Relaxed structures from a DFT study of interstitial N at the threading mixed (a+c) dislocation in AlN (P63mc)

They can include metastable forms and reference structures, such as a clean host or a free molecule. Learned potentials proposed many of the starting structures, and made any amorphous part.

The defect in the dipole's cell (Al336N337, charge -3), relaxed in r2SCAN:
673
Lattice="18.421 -18.8895 1.8583 18.7425 18.8895 -2.6399 0 0 9.9566" pbc="T T T"
N 21.332 8.971 -1.513
N 22.923 11.641 -1.522
Al 27.486 7.225 -1.401
N 16.76 11.721 -1.42
N 19.872 11.683 -1.388
Al 25.947 9.84 -1.257
N 15.502 14.443 -1.151
N 18.568 14.408 -1.173
N 21.616 14.363 -1.242
Al 26.074 4.551 -1.062
Al 24.443 7.188 -1.08
Al 13.511 9.972 -1.136
Al 15.109 7.218 -0.991
Al 22.89 9.857 -0.983
Al 24.483 12.509 -0.996
Al 23.035 4.507 -0.863
Al 18.262 7.211 -0.876
Al 21.374 7.191 -0.908
Al 16.67 9.912 -0.904
Al 19.802 9.884 -0.866
N 17.356 17.147 -0.897
N 20.431 17.093 -0.933
Al 16.824 4.523 -0.803
Al 19.951 4.516 -0.781
Al 15.179 12.618 -0.823
Al 21.435 12.558 -0.787
Al 31.377 1.163 -0.715
Al 24.832 1.833 -0.73
Al 18.334 12.59 -0.738
Al 34.501 1.009 -0.63
Al 18.658 1.824 -0.6
Al 21.746 1.815 -0.64
Al 17.056 15.323 -0.475
Al 20.131 15.278 -0.521
N 31.924 4.709 -0.261
Al 18.932 18.004 -0.229
Al 9.439 0.46 -0.079
Al 33.412 3.683 -0.092
Al 28.591 -3.485 -0.027
N 7.09 4.408 -0.027
Al 6.558 0.777 0.059
Al 3.505 0.865 0.078
N 30.581 -4.226 0.24
Al 13.17 -3.683 0.235
N 28.977 4.642 0.334
N 8.825 7.082 0.27
Al 5.43 3.536 0.385
N 10.399 9.865 0.376
Al 30.408 -6.187 0.524
N 10.376 4.267 0.475
N 27.446 7.238 0.481
Al 8.619 3.442 0.595
N 11.965 7.113 0.643
N 25.909 9.869 0.628
Al 11.769 -6.386 0.718
N 8.736 -4.679 0.651
Al 30.567 3.868 0.696
Al 7.191 6.208 0.68
N 7.189 -7.291 0.808
N 26.058 4.541 0.819
N 24.422 7.196 0.807
N 13.527 9.95 0.781
Al 29.026 6.381 0.909
N 15.128 7.194 0.918
N 22.867 9.876 0.909
N 24.434 12.55 0.891
Al 10.259 -9.037 0.986
Al 10.285 -3.882 1.021
N 32.712 -1.562 1.013
N 27.922 1.93 1.038
N 13.669 4.414 0.958
N 23.037 4.501 1.03
Al 10.362 6.139 1.029
N 18.273 7.204 1.027
N 21.371 7.192 0.988
N 16.68 9.92 1.002
N 19.796 9.896 1.033
N 16.844 4.497 1.103
N 19.964 4.504 1.118
Al 27.481 8.987 1.054
N 21.403 12.588 1.108
N 15.173 12.66 1.066
Al 8.757 -6.428 1.22
N 5.855 -4.59 1.19
Al 32.371 -3.421 1.181
N 31.401 1.334 1.189
N 24.833 1.822 1.165
Al 11.934 9 1.183
N 18.317 12.615 1.16
N 29.548 -0.611 1.266
N 34.509 1.037 1.276
N 12.486 1.618 1.319
N 15.584 1.769 1.302
N 18.672 1.805 1.301
N 21.755 1.804 1.259
Al 25.992 6.322 1.306
N 23.538 -0.895 1.439
N 26.594 -0.831 1.369
Al 27.643 3.719 1.369
Al 13.55 6.275 1.416
Al 24.421 8.966 1.383
N 20.071 15.318 1.373
N 16.978 15.362 1.411
N 7.806 -1.978 1.507
N 17.4 -0.912 1.546
N 20.47 -0.901 1.488
Al 12.145 3.454 1.53
Al 22.933 6.295 1.539
Al 15.064 9.045 1.492
Al 13.479 11.82 1.534
N 25.337 -3.588 1.648
N 4.753 -1.845 1.627
N 11.306 -1.336 1.627
N 14.326 -0.99 1.626
Al 24.613 3.623 1.609
Al 16.706 6.324 1.601
Al 19.838 6.309 1.635
Al 18.225 9.013 1.608
Al 21.343 8.979 1.57
Al 22.932 11.638 1.567
N 22.321 -14.396 1.707
N 19.21 -14.343 1.729
Al 7.409 -3.759 1.749
N 19.191 -3.609 1.718
N 22.258 -3.614 1.663
Al 34.305 -0.794 1.685
Al 15.306 3.594 1.709
Al 21.539 3.609 1.729
Al 16.697 11.729 1.668
Al 19.848 11.68 1.69
N 18.884 18.048 1.667
N 20.898 -6.322 1.833
N 24.009 -6.332 1.837
N 16.144 -3.63 1.848
N 28.452 -3.475 1.821
Al 31.31 -0.57 1.764
N 9.409 0.486 1.785
Al 26.44 0.986 1.788
Al 29.535 1.283 1.821
Al 18.436 3.619 1.762
N 33.397 3.754 1.78
Al 21.581 14.347 1.841
Al 15.276 14.457 1.792
N 16.157 -14.28 1.89
N 20.922 -11.696 1.858
N 24.066 -11.748 1.906
N 19.413 -9 1.939
N 22.525 -9.033 1.897
N 17.819 -6.308 1.941
N 27.15 -6.3 1.946
N 6.564 0.811 1.949
Al 20.251 0.91 1.94
Al 23.341 0.916 1.88
Al 18.492 14.386 1.893
Al 18.848 -17.976 1.97
N 17.831 -11.653 1.969
N 25.671 -9.05 2.001
Al 4.432 -3.653 2.012
Al 28.195 -1.644 2.046
Al 14.108 0.843 2
N 3.521 0.89 1.977
Al 17.171 0.905 1.972
Al 33.014 1.974 2.021
N 16.339 -8.98 2.125
N 13.142 -3.759 2.1
Al 22.047 -1.801 2.12
Al 25.129 -1.771 2.081
Al 20.385 17.071 2.14
Al 20.731 -15.302 2.219
N 14.768 -6.344 2.18
Al 18.976 -1.799 2.176
Al 11.168 0.529 2.171
Al 17.298 17.123 2.183
Al 17.665 -15.261 2.304
N 14.779 -11.6 2.251
Al 20.757 -4.512 2.33
Al 23.842 -4.508 2.308
Al 26.94 -4.465 2.343
Al 15.918 -1.821 2.268
Al 9.478 -1.467 2.331
Al 6.356 -1.021 2.291
N 5.447 3.562 2.292
Al 19.368 -12.59 2.447
Al 22.468 -12.623 2.411
Al 22.472 -7.222 2.446
N 30.4 -6.251 2.397
Al 17.707 -4.508 2.431
Al 12.882 -1.971 2.393
Al 3.265 -0.93 2.362
Al 20.97 -9.912 2.49
Al 24.094 -9.936 2.521
N 13.268 -8.98 2.454
Al 19.38 -7.209 2.499
Al 25.611 -7.207 2.531
N 8.626 3.432 2.481
N 30.437 3.69 2.468
Al 16.313 -12.551 2.644
Al 17.891 -9.891 2.611
N 11.718 -6.353 2.595
Al 14.703 -4.557 2.647
Al 8.188 1.599 2.646
N 7.205 6.202 2.589
N 11.73 -11.606 2.677
Al 27.248 -9.947 2.717
Al 16.333 -7.209 2.684
Al 5.111 1.738 2.662
Al 2.028 1.793 2.675
Al 28.76 -7.148 2.824
Al 30.289 -4.387 2.833
N 10.155 -3.672 2.79
Al 31.963 4.586 2.819
N 28.972 6.326 2.788
N 8.811 8.864 2.767
Al 14.843 -9.861 2.884
N 10.21 -9.007 2.867
N 27.436 8.956 2.936
Al 13.296 -7.222 3.015
Al 7.091 4.371 3.038
N 10.417 6.116 2.952
Al 13.31 -12.477 3.059
N 8.7 -6.372 3.098
Al 11.708 -4.569 3.115
N 32.196 -3.466 3.057
N 11.973 8.964 3.101
N 27.541 3.65 3.235
N 25.939 6.293 3.191
Al 11.791 -9.872 3.275
N 13.583 6.241 3.327
Al 8.794 7.076 3.34
N 24.388 8.95 3.27
N 12.137 3.447 3.426
N 22.895 6.274 3.434
N 15.125 8.985 3.398
N 13.78 11.718 3.364
Al 10.271 -7.266 3.464
N 24.545 3.593 3.5
Al 29.14 4.555 3.475
N 16.717 6.291 3.507
N 19.821 6.29 3.535
N 18.243 9.004 3.509
N 21.333 8.972 3.465
Al 10.345 9.933 3.463
N 22.928 11.641 3.455
N 7.305 -3.673 3.613
N 34.241 -0.778 3.562
N 31.296 -0.57 3.634
N 15.289 3.563 3.617
N 21.491 3.582 3.628
Al 10.425 4.312 3.564
Al 27.505 7.199 3.576
N 16.805 11.745 3.57
N 19.885 11.687 3.588
N 26.357 0.966 3.691
N 29.461 1.223 3.685
N 18.406 3.589 3.666
Al 11.948 7.158 3.7
Al 25.955 9.831 3.721
N 21.616 14.367 3.733
N 15.436 14.53 3.738
Al 8.854 -4.638 3.77
N 20.2 0.878 3.84
N 23.274 0.887 3.781
Al 13.528 9.983 3.845
N 18.569 14.414 3.79
N 18.863 -17.952 3.872
Al 7.236 -7.276 3.908
N 4.362 -3.605 3.901
N 28.094 -1.606 3.912
N 14.081 0.802 3.896
N 17.132 0.868 3.872
N 33.004 2.02 3.889
Al 26.084 4.55 3.915
Al 24.449 7.187 3.898
N 21.981 -1.83 4.02
N 25.05 -1.793 3.985
N 11.149 0.553 4.045
Al 13.645 4.467 4.02
Al 15.114 7.205 3.987
Al 22.894 9.856 3.993
Al 24.488 12.507 3.98
N 20.426 17.102 4.041
N 20.747 -15.279 4.121
N 18.921 -1.834 4.074
Al 32.617 -1.72 4.061
Al 27.869 1.977 4.15
Al 23.034 4.512 4.116
Al 18.261 7.213 4.1
Al 21.374 7.192 4.07
Al 16.663 9.925 4.059
Al 19.804 9.887 4.109
Al 15.201 12.656 4.104
N 17.349 17.183 4.087
N 17.672 -15.233 4.198
N 20.689 -4.54 4.226
N 23.738 -4.536 4.208
N 26.738 -4.5 4.2
N 15.87 -1.863 4.164
N 9.423 -1.372 4.23
N 6.299 -0.967 4.193
Al 31.326 1.25 4.249
Al 16.825 4.519 4.175
Al 19.949 4.517 4.197
Al 18.358 12.597 4.241
Al 21.444 12.56 4.188
N 19.364 -12.573 4.343
N 22.472 -12.608 4.313
N 22.42 -7.24 4.346
Al 5.861 -4.61 4.289
N 17.647 -4.541 4.323
N 12.861 -2.028 4.271
N 3.212 -0.883 4.261
Al 34.454 0.971 4.347
Al 21.733 1.82 4.339
Al 24.805 1.849 4.25
N 20.952 -9.911 4.388
N 24.084 -9.946 4.425
N 19.335 -7.223 4.394
N 25.52 -7.235 4.43
Al 29.543 -0.578 4.357
Al 12.488 1.691 4.39
Al 15.567 1.802 4.377
Al 18.652 1.824 4.379
Al 20.139 15.285 4.449
N 16.297 -12.528 4.53
N 17.862 -9.886 4.502
N 14.633 -4.596 4.53
N 29.691 -4.324 4.46
Al 23.508 -0.875 4.521
Al 26.542 -0.775 4.478
N 8.138 1.659 4.537
Al 17.083 15.343 4.456
Al 17.364 -17.044 4.593
N 28.51 -7.321 4.607
N 16.279 -7.226 4.572
Al 28.185 -3.395 4.621
Al 7.749 -2.049 4.606
Al 17.384 -0.888 4.626
Al 20.448 -0.884 4.569
N 1.986 1.836 4.575
N 5.072 1.785 4.562
Al 22.215 -3.599 4.746
Al 4.713 -1.873 4.705
Al 11.276 -1.212 4.722
Al 14.313 -0.946 4.703
N 31.856 4.662 4.682
Al 19.239 -14.383 4.813
Al 22.339 -14.424 4.782
N 14.797 -9.873 4.769
Al 19.171 -3.595 4.801
Al 25.251 -3.577 4.752
Al 18.934 18.015 4.752
N 13.259 -12.507 4.93
Al 20.937 -11.71 4.937
N 13.233 -7.253 4.898
Al 20.885 -6.312 4.912
Al 23.97 -6.314 4.912
Al 16.141 -3.607 4.936
Al 9.436 0.46 4.901
Al 33.385 3.684 4.886
Al 16.203 -14.332 4.983
Al 24.067 -11.754 4.975
Al 19.424 -9.002 5.021
Al 22.525 -9.029 4.97
Al 17.822 -6.301 5.026
Al 27.108 -6.264 5.011
N 11.62 -4.65 4.981
Al 6.553 0.778 5.038
N 7.092 4.412 4.955
Al 17.861 -11.675 5.056
Al 25.668 -9.029 5.056
Al 3.496 0.864 5.056
N 11.743 -9.899 5.156
Al 16.362 -8.989 5.216
Al 13.167 -3.685 5.214
N 10.212 -7.3 5.342
Al 14.787 -6.331 5.276
N 29.048 4.551 5.338
N 8.835 7.096 5.261
Al 14.825 -11.645 5.353
Al 5.429 3.537 5.364
N 10.419 9.949 5.399
Al 13.309 -9.006 5.549
N 10.379 4.271 5.457
N 27.461 7.21 5.451
N 8.736 -4.683 5.629
Al 8.62 3.445 5.575
N 11.967 7.126 5.62
N 25.917 9.857 5.605
Al 11.769 -6.39 5.697
Al 7.196 6.216 5.661
Al 11.794 -11.655 5.784
N 7.193 -7.296 5.787
Al 30.62 3.664 5.816
N 26.073 4.527 5.797
N 24.431 7.189 5.786
N 13.537 9.959 5.766
N 13.668 4.417 5.937
Al 29.043 6.322 5.869
N 15.129 7.193 5.902
N 22.874 9.87 5.886
N 24.443 12.545 5.867
Al 10.264 -9.046 5.967
Al 10.286 -3.887 5.998
N 32.751 -1.537 5.965
N 31.216 1.816 6.017
N 27.92 1.89 6.042
N 23.042 4.498 6.009
Al 10.367 6.146 6.007
N 18.275 7.2 6.005
N 21.375 7.188 5.966
Al 27.489 8.965 6.026
N 16.688 9.914 5.971
N 19.804 9.89 6.01
N 15.261 12.714 6.036
N 16.844 4.496 6.083
N 19.965 4.502 6.097
N 18.354 12.614 6.148
N 21.419 12.585 6.086
Al 8.76 -6.433 6.198
N 5.856 -4.591 6.168
Al 29.816 -4.506 6.21
N 29.541 -0.612 6.235
N 21.752 1.802 6.239
N 24.829 1.817 6.15
Al 11.945 9.01 6.152
N 34.454 1.092 6.252
N 12.485 1.619 6.298
N 15.582 1.769 6.28
N 18.67 1.805 6.28
Al 27.66 3.685 6.344
Al 26.004 6.31 6.283
Al 13.552 11.845 6.285
N 20.138 15.324 6.346
N 23.522 -0.896 6.419
N 26.567 -0.833 6.373
Al 13.549 6.277 6.393
Al 24.428 8.959 6.36
N 17.162 15.374 6.359
N 17.322 -17.006 6.489
N 28.174 -3.479 6.509
Al 32.65 -3.299 6.541
N 7.806 -1.978 6.484
N 17.396 -0.912 6.525
N 20.463 -0.902 6.468
Al 12.145 3.455 6.508
Al 22.938 6.291 6.517
Al 15.075 9.04 6.456
Al 21.349 8.974 6.548
Al 22.943 11.631 6.545
N 22.233 -3.616 6.648
N 4.751 -1.843 6.604
N 11.305 -1.335 6.605
N 14.324 -0.991 6.605
Al 34.285 -0.733 6.645
Al 24.62 3.619 6.589
Al 16.708 6.322 6.58
Al 19.84 6.307 6.613
Al 18.232 9.006 6.581
Al 16.74 11.707 6.625
N 18.93 18.06 6.649
N 22.318 -14.397 6.686
N 19.201 -14.35 6.708
Al 7.411 -3.761 6.725
N 19.181 -3.61 6.699
N 25.274 -3.596 6.66
Al 15.305 3.594 6.688
Al 18.436 3.618 6.741
Al 21.541 3.608 6.708
Al 19.872 11.667 6.671
N 20.92 -11.699 6.837
N 20.893 -6.324 6.814
N 24 -6.334 6.823
N 16.14 -3.632 6.828
N 9.408 0.488 6.765
Al 26.439 0.978 6.787
Al 29.578 1.191 6.783
N 33.373 3.807 6.771
Al 21.621 14.342 6.821
Al 18.829 -17.985 6.95
N 16.143 -14.285 6.868
N 17.825 -11.657 6.947
N 24.069 -11.747 6.885
N 19.411 -9.003 6.918
N 22.524 -9.036 6.875
N 17.815 -6.311 6.921
N 30.845 -3.214 6.903
Al 31.072 -1.371 6.871
N 6.562 0.814 6.927
Al 20.249 0.909 6.92
Al 23.337 0.914 6.862
Al 15.654 14.413 6.929
Al 18.606 14.38 6.881
N 25.677 -9.042 6.974
N 27.164 -6.263 6.96
Al 4.436 -3.653 6.987
Al 28.176 -1.714 6.978
Al 14.108 0.843 6.979
N 3.516 0.894 6.955
Al 17.169 0.905 6.952
Al 32.92 2.026 6.977
N 16.333 -8.986 7.105
N 13.14 -3.76 7.08
Al 22.039 -1.802 7.104
Al 25.11 -1.775 7.066
Al 11.167 0.53 7.149
Al 20.418 17.072 7.122
Al 20.725 -15.305 7.197
N 14.766 -11.617 7.234
N 14.765 -6.347 7.16
Al 15.916 -1.822 7.247
Al 18.972 -1.8 7.156
Al 17.367 17.13 7.152
Al 17.649 -15.272 7.279
Al 20.744 -4.516 7.313
Al 23.811 -4.516 7.299
Al 9.479 -1.469 7.309
Al 6.357 -1.02 7.269
Al 3.266 -0.927 7.339
N 5.448 3.567 7.271
Al 19.364 -12.594 7.424
Al 22.468 -12.622 7.389
N 13.263 -8.986 7.432
Al 22.47 -7.227 7.424
Al 17.701 -4.511 7.411
Al 26.909 -4.437 7.355
Al 12.881 -1.971 7.372
Al 20.969 -9.915 7.467
Al 24.099 -9.932 7.491
Al 19.377 -7.212 7.478
Al 25.624 -7.205 7.484
N 8.627 3.437 7.461
Al 16.308 -12.557 7.624
Al 17.888 -9.894 7.588
N 11.718 -6.356 7.574
N 30.437 -5.876 7.61
Al 14.701 -4.559 7.626
Al 8.188 1.602 7.625
Al 5.11 1.741 7.64
N 30.428 3.827 7.606
N 7.215 6.222 7.569
N 11.726 -11.618 7.658
Al 27.259 -9.917 7.677
Al 16.33 -7.213 7.663
Al 28.862 -7.031 7.735
Al 2.022 1.798 7.652
N 28.942 6.381 7.749
N 10.212 -9.014 7.846
N 10.158 -3.673 7.766
Al 31.968 4.668 7.83
Al 14.835 -9.872 7.861
N 10.42 6.13 7.928
N 27.426 8.972 7.911
Al 13.289 -12.527 8.024
Al 13.294 -7.227 7.994
Al 7.093 4.381 8.016
N 8.704 -6.376 8.076
Al 11.709 -4.571 8.093
N 11.988 8.966 8.066
N 27.526 3.648 8.211
N 25.935 6.294 8.172
N 24.385 8.951 8.249
N 13.613 11.788 8.229
Al 11.79 -9.885 8.256
N 13.584 6.248 8.304
Al 8.804 7.101 8.314
Al 10.272 -7.272 8.442
Al 31.109 -4.194 8.435
N 32.789 -3.309 8.444
N 12.137 3.453 8.403
Al 29.065 4.641 8.437
N 22.894 6.271 8.412
N 15.113 9.02 8.368
Al 10.382 9.922 8.444
N 34.349 -0.701 8.539
N 24.546 3.582 8.48
Al 10.422 4.318 8.54
N 16.713 6.301 8.485
N 19.82 6.289 8.513
N 18.241 9.001 8.486
N 7.315 -3.674 8.589
N 31.321 -0.652 8.602
N 15.29 3.566 8.594
N 18.406 3.59 8.645
N 21.493 3.578 8.607
Al 8.86 -4.641 8.748
N 26.405 0.934 8.685
N 29.521 1.21 8.684
Al 11.95 7.155 8.684
N 20.209 0.876 8.82
N 23.294 0.878 8.762
N 18.847 -17.94 8.853
Al 7.243 -7.285 8.884
N 4.387 -3.606 8.876
N 28.231 -1.76 8.908
N 14.084 0.804 8.874
N 17.137 0.869 8.85
N 32.994 2.019 8.872
N 22.011 -1.834 9.003
N 25.105 -1.808 8.967
N 11.152 0.554 9.023
Al 13.646 4.47 8.998
N 20.744 -15.275 9.098
N 15.876 -1.862 9.142
N 18.934 -1.834 9.054
Al 32.806 -1.572 9.108
Al 27.905 1.983 9.104
N 17.663 -15.221 9.173
N 20.725 -4.537 9.209
N 23.835 -4.536 9.199
N 12.865 -2.026 9.249
N 9.428 -1.374 9.208
N 6.309 -0.967 9.17
N 3.233 -0.88 9.238
N 19.366 -12.568 9.32
N 22.476 -12.603 9.291
N 22.453 -7.235 9.326
Al 5.877 -4.615 9.266
N 17.661 -4.538 9.302
N 27.049 -4.463 9.286
N 20.958 -9.907 9.366
N 24.095 -9.935 9.4
N 19.349 -7.219 9.372
N 25.612 -7.225 9.398
Al 26.629 -0.838 9.439
Al 29.571 -0.595 9.354
Al 12.49 1.693 9.368
Al 15.571 1.804 9.355
N 16.301 -12.514 9.51
N 17.868 -9.88 9.48
N 16.286 -7.219 9.549
N 14.638 -4.593 9.509
Al 20.466 -0.887 9.547
Al 23.546 -0.885 9.501
N 8.142 1.66 9.515
N 5.078 1.785 9.539
Al 17.341 -17.026 9.565
N 27.263 -9.958 9.592
Al 7.755 -2.052 9.584
Al 17.392 -0.888 9.604
N 1.999 1.841 9.552
N 14.802 -9.854 9.744
N 28.838 -7.133 9.677
Al 22.269 -3.604 9.724
Al 25.387 -3.578 9.722
Al 4.728 -1.875 9.683
Al 11.28 -1.211 9.701
Al 14.317 -0.945 9.681
Al 19.237 -14.378 9.789
Al 22.338 -14.421 9.759
Al 19.192 -3.595 9.779
N 13.261 -12.46 9.902
Al 20.939 -11.707 9.915
N 13.235 -7.245 9.876
Al 20.904 -6.312 9.891
Al 24.017 -6.32 9.892
Al 16.149 -3.606 9.914
Al 16.2 -14.316 9.96
Al 17.866 -11.668 10.034
Al 24.067 -11.749 9.954
Al 19.43 -8.998 9.999
Al 22.53 -9.026 9.95
Al 25.666 -9.029 10.049
Al 17.831 -6.298 10.004
Al 27.173 -6.274 10.018
N 11.62 -4.646 9.959
N 11.741 -9.88 10.136
Al 16.368 -8.98 10.193
Al 14.831 -11.621 10.322
N 10.21 -7.292 10.32
Al 14.791 -6.327 10.253
Al 13.311 -8.997 10.527
Al 11.782 -11.636 10.751
N 17.346 -16.981 11.465
